DFT results

| crystal | space group | theory | remark | result |
|---|---|---|---|---|
| CeAg2Ga | Fm-3m | DFT (r2SCAN) | - | elastic stiffness constant C$_{12}$ 66.34 GPa; elastic stiffness constant C$_{44}$ 4.73 GPa; largest on-site spin moment 0.943 μB; VRH Poisson's ratio 0.455; speed of sound (longitudinal, polycrystalline) 3.167 km s⁻¹; transverse sound velocity v$_{t}$ of the polycrystalline aggregate 0.912 km s⁻¹ |
| TaRhAgCu | F-43m | DFT-PBEsol | without LO-TO splitting | maximum zone-center phonon frequency (no LO-TO splitting) 189 cm⁻¹ |